First-principles data

| formula | space group | system | functional | surface formation energy [J m-2] |
|---|---|---|---|---|
| InAlN2 | Pna21 | (320) surface | DFT-r2SCAN | 1.9 |
| GaBAs2 | No. 122 | (116) facet | DFT-r2SCAN | 1.0 |